Calculations on MgCdPb2O4 (I4mm, tetragonal) with r2SCAN+rVV10 (remark: doubtful: the cell and its end members may not have kept one structure) yield a ΔH_mix relative to CdPbO2 (P4mm) and MgPbO2 (P4mm) of 40.26 meV/atom.

With PBE0@PBE, we obtain for a (001) film of ZrGeO4 (about 10 Å thick, with S for the outermost O) a theoretical minimum direct energy gap of 3.534 eV.